At the rVV10 level, MoWS4 (P-6m2) shows a volume per atom of 18.6 Å³/atom.